[rev-vdW-DF2] B3N2P (space group I-4m2, No. 119): electron effective mass = 0.43 m_0
[DD-RSH-CAM] ScGaAl2N4 (space group Pmm2), +2% biaxial strain in the (001) plane, other dimensions held: computed lowest direct bandgap = 4.506 eV
[r2SCAN+D3(BJ)] SrAl2O4 (space group Pnma, No. 62), lattice parameters set to CaAl2O4 values: static εr = 10
[PBEsol] CsClF (space group I4/mmm): static εr = 10